CrFe5Al4 (P4/mmm, tetragonal) by r²SCAN -> formation energy -0.1 eV per atom